We ran r2SCAN+SOC on a (11-20)-oriented surface of NaLuSe2 (#166) (t_film = 4.0 Å) and found that its electron affinity is 2.77 eV.

When a (11-20)-oriented surface of InAl4P3Sb2 (#160) (t_film = 8.2 Å) is calculated with HSE, the electron affinity is 3.98 eV.

When a (100)-oriented surface of Rb2MgHF3 (#71) (t_film = 10.1 Å) is calculated with r²SCAN, the electron affinity is 0.38 eV.

We ran HSE06+D3 on a sheet of HgI2 (I41/amd) (1 layer) and found that its electron affinity is 4.14 eV.

When the (10-10) surface of Rb2AgCoCl6 (P-3m1) (17.8 Å film) is calculated with GGA-PBEsol, the electron affinity is 4.00 eV.

When a (11-20)-oriented surface of PdZnF6 (#148) (t_film = 5.0 Å) is calculated with WC, the electron affinity is 7.14 eV.

When the (010) surface of LaSeO3F (P21/m) (7.4 Å film) is calculated with HSE12s (remark: doubtful: the cells may differ in a second way, such as a distortion that only some of them made, so their differences needn't come from the stated change), the electron affinity is 1.52 eV.

When a (001)-oriented surface of Sr2CrN3 (#2) (t_film = 18.1 Å) is calculated with DFT-LDA, the electron affinity is 2.75 eV.

We ran r²SCAN on a (100)-oriented surface of K3OBr (#127) (t_film = 7.3 Å) and found that its electron affinity is 0.74 eV.

We ran HSE on the (001) surface of RuSeTe (P21/c) (12.3 Å film) and found that its electron affinity is 3.80 eV.

We ran SCAN+rVV10 on a 2D form of Hf2SnSSe5 (#8) (1L) and found that its electron affinity is 5.62 eV.

We ran GGA-PBEsol on the (110) surface of Ti2FePtSb2 (I-42d) (4.3 Å film) and found that its electron affinity is 4.17 eV.

We ran DFT-LDA on a sheet of VPt2SSe5 (Cm) (2 layers) (remark: doubtful) and found that its electron affinity is 5.09 eV.

When a (100)-oriented surface of CuZrF6 (#12) (t_film = 8.6 Å) is calculated with r2SCAN+rVV10, the electron affinity is 7.65 eV.

We ran HISS on a (110)-oriented surface of LaTl5S4 (#12) (t_film = 8.1 Å) and found that its electron affinity is 3.37 eV.

We ran vdW-DF2 on a 2D form of In2S3 and found that its electron affinity is 5.39 eV.

When the (100) surface of Mg2HgZn2Se5 (I-4m2) (6.2 Å film) is calculated with r²SCAN, the electron affinity is 3.83 eV.

We ran GGA-PBEsol on a (010)-oriented surface of CuMoO4-III (t_film = 4.8 Å) (remark: not the ground state; doubtful) and found that its electron affinity is 6.39 eV.

We ran HSE12 on a (001)-oriented surface of FeSeS (#198) (t_film = 13.8 Å) and found that its electron affinity is 3.41 eV.

When a (11-20)-oriented surface of MgO (#186) (t_film = 4.9 Å) is calculated with GGA-PBEsol, the electron affinity is 2.68 eV. Measurements on MgO (Fm-3m) find an electron affinity of 1 eV.

We ran r²SCAN on the (010) surface of TiGeN2O (Cc) (9.0 Å film) and found that its electron affinity is 3.15 eV.

We ran vdW-DF2 on a 2D form of AsP (#11) (1L) and found that its electron affinity is 4.06 eV.

We ran r²SCAN on the (110) surface of Ba4PbAt4 (C2/m) (9.6 Å film) and found that its electron affinity is 2.25 eV.

When a (100)-oriented surface of HgZnTe2 (#31) (t_film = 6.6 Å) is calculated with mBEEF, the electron affinity is 4.07 eV.

We ran HISS on a (10-10)-oriented surface of AlSiO3 (#162) (t_film = 8.2 Å) and found that its electron affinity is 1.47 eV.

When a (001)-oriented surface of ZnAs2 (#96) (t_film = 19.3 Å) is calculated with PBEsol+U, the electron affinity is 3.65 eV.

When a (100)-oriented surface of Ba2ZnBi2 (#36) (t_film = 7.3 Å) is calculated with EV93, the electron affinity is 2.46 eV.

We ran PBEsol+D3(BJ) on a (010)-oriented surface of SrO2 (#71) (t_film = 10.9 Å) and found that its electron affinity is 2.25 eV.

We ran mTASK on a 2D form of Nb2Mo2O11 (#166) (1L) and found that its electron affinity is 5.74 eV.

When a (100)-oriented surface of BeAg2SnS4 (#121) (t_film = 7.9 Å) is calculated with HSE, the electron affinity is 4.24 eV.

We ran r2SCAN+D3(BJ) on a 2D form of 16H polytype of CdI2 (#186) (3-layer stack) and found that its electron affinity is 3.82 eV.

We ran r²SCAN on a (001)-oriented surface of CsAlSe2 (#15) (t_film = 22.2 Å) and found that its electron affinity is 2.27 eV.